DFT results

r²SCAN+SOC gives AuBa₂KSb₂ (space group No. 187) an electronic DOS in a window of about ±0.4 eV centered on the Fermi energy of 0.487 states/eV per atom.
DFT (PBEsol) predicts that C₅NTi₆ (space group No. 12) has an electronic DOS in a window of about ±0.4 eV centered on the Fermi energy of 0.205 states/eV per atom.